Calculated properties

When cyclo[CH(O)CHCHCHCH]_ads → Cp_ads + O_ads on the (0001) facet of Ru is calculated with rev-vdW-DF2 (remark: this method missed its lab check), the ETS − EIS, with the adsorbed reactant as initial state is 0.23 eV.